Simulation summary

We ran r²SCAN on MgZrAg2 [P4/mmm] and found that its DOS at the Fermi level is 0.56 per eV per atom.

We ran r²SCAN on ordered Hf0.5Zr1.5S3 [C2/m] and found that its DOS at the Fermi level is 0.45 per eV per atom.

When VIrPtZn [P4mm] is calculated with r²SCAN, the DOS at the Fermi level is 0.37 per eV per atom.

We ran r²SCAN on BaAu4Si2 [Cmmm] and found that its DOS at the Fermi level is 0.38 per eV per atom.

We ran r²SCAN on AgIn2S4 [Fd-3m] and found that its DOS at the Fermi level is 0.99 per eV per atom.

We ran r²SCAN on Co4Ga3Ge [R3] and found that its DOS at the Fermi level is 0.77 per eV per atom.

When Pt2ZnAl [P4/mmm] is calculated with r²SCAN, the DOS at the Fermi level is 0.21 per eV per atom.

When Ca6Ge2ON [Fm-3m] is calculated with r²SCAN, the DOS at the Fermi level is 0.48 per eV per atom.